DFT results

- Mn3Fe3Co (R3m), (11-20) surface, 6.1 Å film: PET-OMat-S (machine-learned potential) (remark: not the ground state) specific surface energy 2.65 J m-2
- Ti6SiC2 (No. 174): MACE-MPA-0 (machine-learned potential) incompressibility 147 GPa
- Hf2TiN2O3 (No. 38), neutral Hf-site vacancy (site 2 of 3), 48-atom cell: DFT-r2SCAN (remark: doubtful: the moment doesn't fit the electron count, so bands are partly filled on this k-mesh) theoretical widest DOS gap near the Fermi level E_F 1.602 eV, theoretical HOMO-LUMO gap 0.000 eV
- AuAg (001) surface (No. 51), 10.0 Å film: DFT-r2SCAN DOS within ~0.2 eV of E_F 0.274 states/eV per atom
- CaCu2Si (P63/mmc), (10-10) surface, 10.5 Å film: WC workfunction 3.07 eV
- ScAg4 (110) surface (No. 87), 13.8 Å film: DFT-HSE06 (remark: doubtful: it includes the strain energy of another functional's geometry) specific surface energy 1.23 J m-2
- germanium disulfide (No. 137), substitutional Bi impurity at the Ge site, 1 in 8: r2SCAN+rVV10 (remark: doubtful: it includes the strain energy of another functional's geometry) substitutional energy 1.74 eV
- SnGe4O9 (No. 5), neutral Cu interstitial, 28-atom cell, from the pure elements: vdW-DF2 (remark: doubtful: it includes the strain energy of another functional's geometry) defect formation enthalpy ΔH_f 2.25 eV